Calculated properties

freestanding anatase (I41/amd) TiO2 (101) slab with 6 cation layers, 2×1 cell, bare, 1 Ta on Ti sites and 1 N on O sites per 39 Å² cell, dopants in the middle layers
functional: r2SCAN+rVV10
remark: not checked against measurements
solution energy (taking up monoclinic TaON and giving off rutile TiO2): 0.520 eV per Ta
vacuum-level step change abs(ΔE_vac(doped) − ΔE_vac(undoped)): 0.00 eV

Pt/1T-SnS2 monolayer (single adatom)
functional: r2SCAN+rVV10
shortest interatomic distance to S at the equilibrium adsorption site (lowest in energy): 2.30 Å
adsorption height at the most stable site, measured from the clean surface's topmost atom: 0.09 Å
QTAIM (Bader) charge at the minimum-energy site: -0.08 e
magnitude of the adatom's Hirshfeld magnetic moment (spin only) at the lowest-energy site: 0.00 Bohr magnetons

Ru(0001) slab with an ordered (2×2) overlayer of O adatoms in threefold hcp positions (¼ monolayer), N atom (bonded to 2 C and Hf, and to Ru of the surface; one of 2 alike) of intact adsorbed Hf(NEtMe)4, surface coverage 0.57 nm⁻²
functional: PBEsol ΔSCF on r2SCAN+rVV10 geometries
remark: not checked against measurements
core-level N 1s binding-energy shift (relative to N bonded to 2 C and Hf in gaseous Hf(NEtMe)4, after adding the adsorbate-free surface's work function): 0.49 eV

gallium monophosphide, pair made of magnesium substituting for gallium and silicon substituting for gallium, charge 0, atom: Mg with 4 P at 2.45 to 2.50 Å, part of the defect
functional: PBEsol ΔSCF on r2SCAN geometries
remark: such values missed their lab check, which had only other elements; one k-point can split like atoms by about 0.3 eV; the frozen core may make Mg's shifts 10 to 20% too large
Mg 2p XPS chemical shift vs. Mg on the Ga site (q = -1): 0.36 eV

migration of Si atoms through the bulk copper lattice
functional: PBEsol
remark: the same calculation in r2SCAN missed its lab check
Em of the substitutional Si–Cu vacancy pair: 0.73 eV

clean m-HfO2(-111), surface Hf atom (bonded to 6 O, and to Cl of the adsorbate; 1.3 Å below the adsorbate-free surface's top heavy atom; one of 4 alike) beside reacted GeCl4 (split into Cl3Ge (on Hf and O) and Cl (on Hf)), surface coverage 0.76 nm⁻²
functional: r2SCAN ΔSCF on r2SCAN+rVV10 geometries
remark: its lab check passed, but had no case like this; its calibration, in a metal, may not carry over; other products may be lower; less sure for a transition metal in a compound
Hf 4f7/2 binding energy (referenced to the vacuum level of the adsorbate-free surface, calibrated to one measured line): 21.68 eV

GaN with dual cation substitution by Mg (8.33%) and Si (8.33%) in the layered-hexagonal (h-BN-type) phase, layers held planar, -2% biaxial strain relative to the wurtzite phase's (0001) plane, one Ga40Mg4Si4N48 SQS cell
functional: r2SCAN+rVV10
average AIM (Bader) charge of Ga: 1.68 e
average AIM (Bader) charge of Mg: 1.70 e
average AIM (Bader) charge of Si: 3.15 e
average AIM (Bader) charge of N: -1.81 e

monoclinic zirconium(IV) oxide (P21/c, monoclinic), carbon interstitial defect, net spin moment: 1 μB for charge +3, 0 μB for charge +2, metastable defect configuration for charge +3
functional: HSE06
remark: one charge is never the lowest (negative U)
(3+/2+) charge transition level above the VBM: 1.00 eV
(3+/2+) charge transition level below the CBM: 4.29 eV

Ge(OH)3-OGe(OH)3 cluster model of GeO2 at the first transition state of germanium–oxygen bond scission by OH⁻ in water, 4 further explicit waters, etchant at 1 mol/L, associative path; at this point: Ge-O forms and H transfer
functional: ωB97M-V/SMD//B3LYP-D4
Wiberg bond order between the central Ge and the leaving O: 0.69
intrinsic atomic orbital partial charge on the central germanium atom: 1.71 e
intrinsic atomic orbital (IAO) charge of the departing oxygen: -0.96 e
Wiberg bond order of the Ge–O bond being formed: 0.41

cubic Sc2O3 (Ia-3), Zr on Sc's site next to a vacancy of O, charge -1, on the Sc site with 6 O at 2.08 to 2.16 Å
functional: r2SCAN
remark: such values missed their lab check
initial-state chemical shift of the oxygen 1s binding energy for one atom 2.2 Å from the centre of the defect, referenced to the perfect lattice: 0.10 eV
initial-state chemical shift of the oxygen 1s binding energy for one atom 2.3 Å from the centre of the defect, referenced to the perfect lattice: 0.10 eV
initial-state chemical shift of the oxygen 1s binding energy for one atom 2.6 Å from the centre of the defect, referenced to the perfect lattice: -0.16 eV
initial-state chemical shift of the oxygen 1s binding energy for one atom 2.8 Å from the centre of the defect, referenced to the perfect lattice: -0.05 eV
initial-state chemical shift of the oxygen 1s binding energy for one atom 3.2 Å from the centre of the defect, referenced to the perfect lattice: -0.11 eV
initial-state chemical shift of the oxygen 1s binding energy for one atom 3.3 Å from the centre of the defect, referenced to the perfect lattice: -0.21 eV

gas-phase oxidative addition of SiHCl3 to NiCl2 to form NiH(SiCl3)Cl2
functional: transition-state theory with Eckart tunneling on ωB97M-V//ωB97X-D3(BJ)
remark: this method missed its lab check on rates; in ωB97M-V at 300 °C it's limited by the product's own Gibbs energy, so only an upper bound; a species has a lower, rearranged form; a species has a lower isomer; part of the path wasn't followed, so the barrier may be higher; needs a change of spin, so may be far slower; a far lower saddle may exist; may be far slower at low pressure; a species is a high-lying quintet, not what would really form
decadic logarithm of the limiting high-pressure reaction probability per collision for the S = 1 pathway at 100 °C: -51.5
decadic logarithm of the limiting high-pressure reaction probability per collision for the S = 1 pathway at 200 °C: -41.1
decadic logarithm of the limiting high-pressure reaction probability per collision for the S = 1 pathway at 300 °C: -34.4
decadic logarithm of the limiting high-pressure reaction probability per collision for the S = 1 pathway at 400 °C: -29.6

La diffusion along the coincidence interface of Rh(111) with Al-terminated α-Al2O3(0001), matched at 3:1 surface cells, rotated by 30°, Al2O3 strained by -2.2% and -2.2%
functional: r2SCAN
remark: this method missed its lab check; an idealized interface; the cell's two interfaces act on each other across the thin layer
Q along [-101] (formation + migration): 2.59 eV
Q along [1-21] (formation + migration): 2.59 eV
change in diffusion activation energy from bulk to boundary (direction of lowest activation energy): -0.11 eV
activation energy in the easiest direction minus the bulk value, plus the segregation energy: -3.37 eV

heavily doped CdTe (F-43m) with 6.25% substitution of Te by Sb ([Sb] = 9.0×10²⁰ cm⁻³), neutral dopants in a periodic supercell, lattice constants fixed at the undoped r2SCAN+rVV10 values, without SOC
functional: TASK on r2SCAN geometries
remark: not checked against measurements
unfolded spectral weight at the Fermi level: 61 %
Sb character of the band at the Fermi surface: 23 %
projection of the pristine host band onto the atom the dopant replaces, at the Fermi surface: 5.2 %

gas-phase dissociative ionization e⁻ + ZrCl3(dmae) → ZrCl3 + dmae⁺ (rearranged) + 2 e⁻, dmae: 2-dimethylaminoethoxo
functional: PBE0-D3(BJ)//ωB97X-D3(BJ)
remark: not checked against measurements
reaction threshold energy from thermochemistry at 0 K: 10.22 eV

4H-carborundum, pair made of chlorine substituting for carbon and vanadium substituting for silicon, 4H polytype, charge +1, spin 3/2, on the quasi-cubic site of C and the quasi-cubic site of Si, about Cs symmetry, nucleus: C with 4 Si at 1.86 to 1.89 Å, 6.65 Å from the atom with the most spin, mean of 2 alike
functional: DD-PBE0 on HSE06 geometries
isotropic HFCC for ¹³C: 12.2 MHz
¹³C anisotropic hyperfine parameter b (A∥ = a + 2b): 0.41 MHz
spin-up minus spin-down electron count in the atom's Voronoi cell: 0.016 electrons

SiO2/Si0.75Ge0.25(110) interface with the Si0.75Ge0.25 strained to Si, Si dangling bond (backed by three Si, a centre of the Pb family) with added OH near the interface, 1.0 Å from interface 1 on the Si0.75Ge0.25 side
functional: HSE06
remark: one site in one model; the site was built around H, so may be tight; a lower structure may be missing; its depth differs with its charge; not checked against measurements
binding energy (positive if bound) relative to a free OH radical, charge 0 before and after: 4.57 eV
energy released on binding a free OH radical, EF at the VBM of Si0.75Ge0.25: 4.57 eV
passivation energy relative to a free OH radical (positive for binding), mid-gap Fermi level in Si0.75Ge0.25: 4.57 eV
binding energy (positive if bound) relative to a free OH radical, Fermi level at the CBM of Si0.75Ge0.25: 4.32 eV

water attack on Si(OH)3-OH with Si–O bond rupture under aqueous conditions, in pure water, 4 extra waters treated explicitly, associative pathway other than the most favorable one found
functional: DLPNO-CCSD(T)/CBS//B3LYP-D4 plus ωB97M-V/SMD solvation
remark: this method missed its lab check
Gibbs energy of activation at 25 °C taken as the largest increase from the reactants or any preceding minimum: 98.9 kJ mol⁻¹

a-Si2N2O slab carrying 1.7 NH2, 3.4 OH and 3.4 NH per nm² of surface, etch step (*N)(*O)2SiF + HF(g) → (*N)(*O)SiF2 + *OH (HF breaking the Si-O back bond, with a neighbouring group of the surface as the proton's relay), Si bound before reaction to one F (1.59 Å), two O (1.62 and 1.62 Å) and one N (1.70 Å), of which the 1.62 Å bond breaks, 1.18 nm² in-plane cell
functional: HSE06-D3(BJ)//r2SCAN+rVV10
remark: not checked against measurements; its edge-sharing tetrahedra may be unusually reactive; one patch of a glass that a learned potential made; one site of one small amorphous model; the surface is metastable, as it has a lower form
ΔE_rxn from isolated reactants to product: -0.31 eV

diffusion of the pair of substitutional S and a vacancy on Al sites in bulk Al3Sc
functional: r2SCAN+rVV10
remark: the same calculation in r2SCAN missed its lab check
activation energy for migration: 1.41 eV

hydrogenated amorphous silicon carbonitride (a-SiCN:H, 21 at.% H, Si46N32C26H28 cell), reaction Si-H + HBr → Si-Br + H2 of one molecule with one Si-H bond, minimum encountered when sampling such bonds
functional: r2SCAN+rVV10
remark: this method missed its lab check on reaction energies; the glass is a bond-switching model; this glass's gap and easiest reactions may be those of defects
final-state energy relative to the free reactant molecule and pristine glass (by-product in the gas phase, negative if exoergic): -1.18 eV

HfSSe (S-Hf-Se from the bottom) on HfSe2 bilayer in AbC CbA stacking, stacking notation starts at the bottom, capitals mark anions, common in-plane lattice imposed on the layers
functional: HSE06-D3(BJ) on r2SCAN+rVV10 geometries
remark: not checked against measurements
electrostatic potential of the top vacuum region relative to the bottom one: -52.6 mV

ordered Hf0.5Zr0.5O2 (Pc, monoclinic), fluorine substituting for oxygen, O site, 1 Hf + 2 Zr neighbours at a mean 2.11 Å, net moment 1 μB at charge 0 and 0 μB at charge -1
functional: HSE06
(0/-) charge transition level above the VBM: 5.33 eV
(0/-) charge transition level below the CBM: 0.29 eV

cleavage of one Br atom from adsorbed SiBr2 to form SiBr* and Br* on the Sc/Si termination of ScSi(010) (axes chosen so that c < a < b)
functional: optB88-vdW//rev-vdW-DF2
remark: not checked against measurements; an adsorbate has partly split
reaction energy for separately adsorbed reactants and products: -1.33 eV

alpha-quartz SiO2 (P3221), Al on Si's site next to Sn on Si's site, charge +1, spin 1, about C1 symmetry, nucleus: O with 1 Si at 1.68 Å and 1 Al at 1.79 Å, 2.76 Å from the atom with the most spin
functional: HSE06
remark: HSE06, which gave the structure, may spread the hole too far
l = 1 component of the spin population in the atom's PAW sphere: 0.590 electrons

V_O+NH near the interface of amorphous HfO2 on amorphous InGa3Zn2O8, 0.7 Å into the a-InGa3Zn2O8 from interface 1
functional: HISS
remark: one site in one model; the glass itself may hold the carrier; the passivant doesn't stay bonded at the defect; includes a wider rearrangement of the stack; the same calculation in HSE06 missed its lab check
ε(+5/0) − E_VBM, a-InGa3Zn2O8: 2.83 eV

the reaction Ir(acac)3* → Ir(acac)2* + acac* on Ir(111) precovered with 3.1 C2H5 per nm², 1.61 nm² cell, acac: acetylacetonate
functional: RPBE//rev-vdW-DF2
remark: the clean surface was searched harder than the layer; DFT didn't follow the whole path; the clean surface's value is doubtful
difference in gas-referenced transition-state energy between the covered and clean surfaces (covered − clean): 2.33 eV

amorphous indium gallium zinc oxide with an atomic ratio of In:Ga:Zn = 2:1:2, O atom (neighbours Ga at 1.87 Å (which has 4 O), In at 2.08 Å (5 O), In at 2.19 Å (6 O); 3.76 Å from the defect) at an O vacancy (charge 0; the missing O was bonded to 2 In, 1 Ga and 1 Zn; nearest metals Zn at 1.5 Å, Ga at 1.6 Å, In at 2.7 Å, In at 2.7 Å and Zn at 3.2 Å), broadened by 1 eV, energy scale aligned to the experimental peak of ZnO
functional: LAK with a full core hole on r2SCAN geometries
remark: such values missed their lab check; a learned potential made the glass
leading-edge position of the O K-edge XAS at σ_abs = 0.25 Mb: 531.66 eV
O K-edge XAS centroid (528–548 eV): 538.33 eV
O K-edge XANES peak energy (peak 1 of 3): 533.8 eV
energy of the 2nd of 3 maxima in the oxygen K-edge X-ray absorption spectrum: 537.7 eV
O K-edge XAS peak energy E_peak (3rd of 3): 546.3 eV

gallium(III) antimonide, pair made of the gallium vacancy and a hydrogen interstitial defect, charge state -2
functional: r2SCAN
Bader charge on a single Sb atom at 2.3 Å from the defect centre: 0.06 e
mean Bader charge per atom for 3 Sb atoms lying 2.6 Å from the defect center: -0.21 e
mean Bader charge per atom for 3 Ga atoms lying 3.9 Å from the defect center: 0.30 e
mean Bader charge per atom for 6 Ga atoms lying 4.3 Å from the defect center: 0.28 e
mean Bader charge per atom for 3 Ga atoms lying 4.7 Å from the defect center: 0.29 e

aqueous-phase oxidation of the Ge-Ge bond of GeH(SiH3)2-GeH3 (SiGe cluster model) by PAA, 3 additional explicit water molecules, 1 M etchant, single-step oxidation
functional: ωB97M-V/SMD//B3LYP-D4
remark: this method missed its lab check; B3LYP-D4 and ωB97M-V disagree, so the saddle may be misplaced; probably too high, as this functional overestimates saddles with a long O-O bond; ωB97M-V's barriers for Ge and SiGe are far above those from measured etch rates
gas-phase electronic term ΔE‡_gas of the Gibbs energy of activation at 25 °C: 132.6 kJ mol⁻¹
continuum solvation contribution to the Gibbs energy of activation at 25 °C: -25.7 kJ mol⁻¹
vibrational zero-point term in the activation Gibbs energy at T = 25 °C: -3.6 kJ mol⁻¹
thermal enthalpy component of the free energy barrier at 25 °C: 5.6 kJ mol⁻¹
entropic contribution (−TΔS‡) to the Gibbs free energy of activation at 25 °C: 42.4 kJ mol⁻¹

carbon (Fd-3m, cubic), substitutional cadmium impurity, overall spin moment 3 μB when the defect charge is +1, 2 μB when it is 0
functional: DD-r2SCAN
remark: such values missed their lab check
vertical photoluminescence energy for electron capture at charge +1: 3.65 eV
E_opt (vertical), electron photoionization to the conduction band from charge 0: 3.92 eV
vertical emission energy for recombination of a valence band hole with the defect in charge state 0: 1.67 eV
vertical valence-band-to-defect transition energy, initial charge +1: 1.93 eV

reaction Rh(C2H4)2(Cp)* → Rh(C2H4)(Cp)* + C2H4* on Rh(111) precovered with 5.1 O per nm², slab area 1.57 × 10⁻¹⁴ cm² per cell
functional: RPBE//rev-vdW-DF2
remark: any barrier to entering the layer is left out; only an estimate, as no saddle converged
energy of the activated complex relative to the reactant in the gas phase: 1.78 eV

the reaction CH3OH* → CH3O* + H* on Mo(110) precovered with 4.5 N(CH3)2 per nm², 1.12 nm² cell
functional: harmonic transition-state theory on rev-vdW-DF2
remark: this method missed its lab check on clean surfaces' barriers; the layer rearranges into a higher form than its reference, and a lower one may exist
log10(kf/s⁻¹) at 200 °C: 10.8
log10(kf/s⁻¹) at 300 °C: 10.9
log10(kf/s⁻¹) at 400 °C: 11.1
log10 kb (s⁻¹ per site, unit coverages) at 300 °C: -2.8